{"formula": "BiCu2S4Sb", "sg": "Pmn21, orthorhombic", "xc": "LDA", "remark": "doubtful: it includes the strain energy of another functional's geometry", "energy of mixing from CuBiS2 and CuSbS2 in the Pnma structure [meV/atom]": 0.960}